compound & system & theory & remark & initial-state zinc 1s core-electron binding energy minus its mean value in the film without defects [eV] & defect-induced initial-state shift in the Zn 1s binding energy of the same atom [eV] \\
\hline
amorphous InZnO_x (In/Zn = 1/3) & Zn atom (bonded to 4 O; 3.27 Å from the defect) at an O vacancy holding two H (charge +2; as one H on metal and a hydroxyl; the missing O was bonded to 4 Zn; nearest metals Zn at 1.9 Å, Zn at 1.9 Å, Zn at 2.1 Å, Zn at 3.2 Å and Zn at 3.4 Å) & r²SCAN & not checked against measurements; a learned potential made the glass; without the cell's charged background, about 0.2 eV higher per unit of positive charge; with the core hole its sign may differ & -0.14 & 0.11 \\